DFT results

[r2SCAN] orthorhombic Mg3Pd4In4 in Immm, orthorhombic: electrons per atom (filled shells, Pd 4d) = 9.5, band centre from the Fermi level (filled shells, Pd 4d) = -3.21 eV, electrons per atom (filled shells, In 5s) = 1.2, band centre from the Fermi level (filled shells, In 5s) = -5.60 eV, electrons per atom (filled shells, In 5p) = 2.2, band centre from the Fermi level (filled shells, In 5p) = -3.32 eV